Computed values

Task: estimate the r2SCAN result for MgHfPt2Al2 (P-3m1, no. 164).
Answer: N_5d(EF) of Hf in states/(eV·Hf atom) 0.96, N_5d(EF) of Pt in states/(eV·Pt atom) 0.22 and N_3p(EF) of Al in states/(eV·Al atom) 0.34

Task: estimate the r2SCAN+rVV10 result for SrCa2As2 (P-3m1, no. 164).
Answer: electron band mass 0.78 m_e

Q: What does r2SCAN+U shifted to the HSE06 gap give for mullite-type Bi2Fe2Ga2O9?
A: The long-wavelength limit of the optical refractive index n∞ is 2.10, the ε∞ is 4.39, the optical constant n at 589 nm is 2.17, the static electronic birefringence is 0.012, the Δn at 589 nm is 0.013 and the Abbe number is 20.

Q: What does r2SCAN give for CaY3Mg4 (P4/mmm)?
A: The energy width ΔE of the hyperbolic window is 0.00 eV and the average interband dielectric loss factor ε″ over the 800–2500 nm band is 24.